perturbation theory (r²SCAN) run on monoclinic LaGeSe₃ (space group #14) finished: electronic dielectric constant supplied to AMSET = 7.7